Simulation summary

compound  symmetry  system  theory  calculated bandgap energy [eV]
Heusler MnFe₂Si  -  +2.4% shear strain between [110] and [001]  HSE  0.00
rhombohedral Ga₅N₃As₂  R3m  on the lattice of Ga5N3P2  GGA-PBEsol  0.00